Simulation summary

When ILaTl (space group No. 164) is calculated with GW (G0W0 from PBEsol), the computed smallest valence-to-conduction band gap at the same k-point is 1.444 eV.